SrZnTi₂N₄ (strontium zinc titanium nitride) (space group P4mm) was studied in MACE-MPA-0+D3(BJ) (machine-learned potential) (remark: without LO-TO splitting), where its top zone-centre optical mode equals 793 cm-1.
Within r2SCAN+D3(BJ), C₁₆H₂₄Cl₂N₂O₄ (space group P-1) (biaxial ε∥ = +2%, (001) plane) is found to have an E_strain of 0.446 meV/atom and a mean in-plane stress σ∥ (positive = tensile) of 0.417 GPa.
Within GFN1-xTB (tight binding), WSe₃ (tungsten triselenide) (space group P4/mbm) (remark: doubtful: it relaxed to a cell whose proportions differ from the given one's by over 8%) is found to have a cell volume per atom of 33 Å3/atom.
W₃Pb intermetallic (space group Pm-3n) was studied in DFT-PBEsol, where its reflectivity at 589 nm equals 56.42 %, its optical constant n at 589 nm equals 4.591, its optical constant n at 193 nm equals 2.106 and its k at 193 nm equals 2.403.